formula  space group  case  functional  single-axis r.m.s. atomic displacement √⟨u²⟩ of Te at T = 298 K (r2SCAN with van der Waals correction) [Å]
ReTe$_{2}$  P2$_{1}$/c, No. 14  element: Te  r2SCAN+rVV10, harmonic  0.060